First-principles data

HfTi5Ga6 [Immm], neutral Ti-on-Ga antisite (next to 4 Ga, 1 Hf and 7 Ti), 36-atom cell
functional: DFT-HSE06
DOS within ~0.4 eV of EF: 0.558 states/eV per atom

GaCo2Ir2Mn2Si [P-4m2]
functional: rev-vdW-DF2
DOS within ~0.4 eV of EF: 0.426 states/eV per atom
DOS spin polarization near EF: 74.66 %
highest spin magnetic moment among all atomic sites: 3.240 μB

AlCo6Mo [P-6m2], neutral Mo antisite on the Co site (site 2 of 2), 24 atoms/cell
functional: DFT-r2SCAN
DOS within ~0.4 eV of EF: 0.865 states/eV per atom
DOS spin polarization near EF: -39.06 %
net μ_spin per cell: 18.17 μB
highest spin magnetic moment among all atomic sites: 1.444 μB

ZnPt2Rh [Cmmm], neutral vacant Pt site, 32 atoms/cell
functional: DFT-r2SCAN
DOS within ~0.4 eV of EF: 0.755 states/eV per atom